- Rh2CuAl8 in C2/m, germanium replacing aluminum (Ge_{Al}) (13-fold site), substituted fraction x = 1/24: optB88-vdW near-Fermi-level density of states (DOS, window half-width ≈ 0.4 eV) 0.274 states/eV per atom
- TiRu6Al5 in I4/mmm, neutral titanium-on-aluminum antisite defect (Ti_{Al}) (site 1 of 3), supercell size: 24 atoms: SOGGA11 near-Fermi-level density of states (DOS, window half-width ≈ 0.4 eV) 0.665 states/eV per atom
- Ca2Pt3InAl4 in P-4m2, mercury replacing indium (Hg_{In}), substituted fraction x = 1/4: r²SCAN near-Fermi-level density of states (DOS, window half-width ≈ 0.4 eV) 0.447 states/eV per atom
- Ti10Ga6N in P-31m, bismuth replacing titanium (Bi_{Ti}) (site 2 of 3), substituted fraction x = 1/20: BEEF-vdW near-Fermi-level density of states (DOS, window half-width ≈ 0.4 eV) 0.869 states/eV per atom
- CaTi2O4 in Cmcm, barium replacing titanium (Ba_{Ti}), substituted fraction x = 1/12: r²SCAN near-Fermi-level density of states (DOS, window half-width ≈ 0.4 eV) 0.381 states/eV per atom
- W2Rh3Zn in P4/mmm, neutral tungsten-on-zinc antisite defect (W_{Zn}), supercell size: 24 atoms: r²SCAN near-Fermi-level density of states (DOS, window half-width ≈ 0.4 eV) 0.456 states/eV per atom
- V3Co5 in Cmmm, neutral cobalt-on-vanadium antisite defect (Co_{V}) (next to 8 Co and 4 V), supercell size: 32 atoms: PBEsol near-Fermi-level density of states (DOS, window half-width ≈ 0.4 eV) 1.106 states/eV per atom, spin polarization near the Fermi level 0.35 %, maximum local spin moment 0.059 Bohr magnetons
- TiNiP in Pnma, platinum replacing nickel (Pt_{Ni}), substituted fraction x = 1/8: HISS near-Fermi-level density of states (DOS, window half-width ≈ 0.4 eV) 0.393 states/eV per atom
- Fe5B2Si in I4/mcm: HSE06 near-Fermi-level density of states (DOS, window half-width ≈ 0.4 eV) 0.292 states/eV per atom, spin polarization near the Fermi level -34.18 %, maximum local spin moment 2.867 Bohr magnetons
- Ni2Pt2AlSi7 in Fmm2: r²SCAN near-Fermi-level density of states (DOS, window half-width ≈ 0.4 eV) 0.174 states/eV per atom
- Mg2BiO4 in I4_1/amd, neutral bismuth-on-magnesium antisite defect (Bi_{Mg}), supercell size: 28 atoms: HSE06 near-Fermi-level density of states (DOS, window half-width ≈ 0.4 eV) 0.182 states/eV per atom
- Mg3Y3PtPd2 in P31m: PBEsol near-Fermi-level density of states (DOS, window half-width ≈ 0.4 eV) 0.719 states/eV per atom